Pd$_{2}$Cd in #194
functional: DFT (PBEsol)
density of states within about 0.2 eV of the Fermi level: 0.346 states/eV per atom

NbMo in Cmmm
functional: r2SCAN meta-GGA
density of states within about 0.2 eV of the Fermi level: 0.608 states/eV per atom
mean Fermi velocity: 7.701 10⁵ m/s
energy relative to the Imm2 structure: 18.97 meV/atom

AuPTe2 in Pm
functional: PBEsol+D3
density of states within about 0.2 eV of the Fermi level: 0.356 states/eV per atom
mean Fermi velocity: 5.218 10⁵ m/s

VSTe in #24, keeping the SnSTe lattice
functional: DFT (PBEsol)
density of states within about 0.2 eV of the Fermi level: 0.811 states/eV per atom
spin polarisation near the Fermi level: 99.98 %
largest spin moment on one atom: 1.167 μB

hydrogen bromide (HBr) in #225
functional: r²SCAN+D3(BJ)
density of states within about 0.2 eV of the Fermi level: 0.399 states/eV per atom
mean Fermi velocity: 3.790 10⁵ m/s
energy relative to the Cmc21 structure: 1153 meV/atom

Mo$_{3}$Pt$_{5}$ in #25, ε_[100] = +3.6%, uniaxial
functional: optB88-vdW
density of states within about 0.2 eV of the Fermi level: 0.869 states/eV per atom

TaPd$_{7}$ in #139, biaxially strained by -1.5% in the (110) plane
functional: r2SCAN meta-GGA
density of states within about 0.2 eV of the Fermi level: 0.392 states/eV per atom
energy relative to the unstrained cell: 7.565 meV/atom
mean in-plane stress, positive in tension: -5.294 GPa

V$_{5}$Si in #65
functional: r2SCAN meta-GGA
density of states within about 0.2 eV of the Fermi level: 0.842 states/eV per atom

ε-dititanium nitride in #136, ε_[001] = -1.5%, uniaxial
functional: AM05
density of states within about 0.2 eV of the Fermi level: 0.471 states/eV per atom
energy relative to the unstrained cell: 3.733 meV/atom
uniaxial stress, positive in tension: -6.494 GPa

Y$_{4}$Ag$_{3}$Zn in #123
functional: DFT-LDA
density of states within about 0.2 eV of the Fermi level: 0.735 states/eV per atom

Co2PtNi in P4/mmm
functional: DFT (PBEsol)
density of states within about 0.2 eV of the Fermi level: 1.047 states/eV per atom
mean Fermi velocity: 3.286 10⁵ m/s
spin polarisation near the Fermi level: -62.62 %
largest spin moment on one atom: 1.758 μB
magnetocrystalline anisotropy (positive for an easy axis): 0.333 meV/atom
magnetocrystalline anisotropy per volume (positive for an easy axis): 4.564 MJ/m³

SrCo$_{4}$P$_{3}$ in #123
functional: DFT (PBEsol)
density of states within about 0.2 eV of the Fermi level: 0.452 states/eV per atom

Y$_{2}$RuZnC in #123, biaxially strained by +2% in the (100) plane
functional: optPBE-vdW
density of states within about 0.2 eV of the Fermi level: 0.345 states/eV per atom
energy relative to the unstrained cell: 14.27 meV/atom
mean in-plane stress, positive in tension: 5.720 GPa

Mo$_{2}$CrPdN in #123
functional: MN15-L
remark: doubtful
density of states within about 0.2 eV of the Fermi level: 0.791 states/eV per atom
spin polarisation near the Fermi level: 21.87 %
largest spin moment on one atom: 2.984 μB

MoAl$_{2}$ in #181
functional: HSE06 hybrid DFT
density of states within about 0.2 eV of the Fermi level: 0.544 states/eV per atom

Cd$_{2}$Pb$_{2}$Sb$_{3}$P in #5
functional: r2SCAN meta-GGA
density of states within about 0.2 eV of the Fermi level: 0.061 states/eV per atom